Simulation summary

As-substituted γ-InSe (R3m, 2% As on the Se site, 3.4×10²⁰ cm⁻³), bulk layered host, neutral dopants in periodic supercell geometry at the site neighboring 3 In (bottom half of the layer in z), lattice held at undoped r2SCAN+rVV10 values, site sym. 3m, w/o SOC by TASK on r2SCAN+rVV10 geometries (remark: not checked against measurements; another form is close in energy, and other methods may prefer it) → spectral weight kept by the unfolded band (at the Fermi surface) 68 %, share of the band on As (at the Fermi surface) 12 %, share of the band on the replaced atom before doping (at the Fermi surface) 1.5 %
Cd-doped Ge (Fd-3m, 6.8×10²⁰ cm⁻³, 1.56 at.% substitutional Cd), periodically repeated neutral dopants, lattice constants fixed at the undoped r2SCAN values, no SOC, L-point conduction band edge by DFT (r2SCAN) (remark: not checked against measurements; the band is ill-defined at some k-points) → spectral weight kept by the unfolded band (at the Fermi surface) 59 %, share of the band on Cd (at the Fermi surface) 9.0 %, share of the band on the replaced atom before doping (at the Fermi surface) 1.6 %